Task: estimate the GGA-PBEsol result for Fe2PdNi in I4/mmm.
Answer: magnetization M 1.61 μB per atom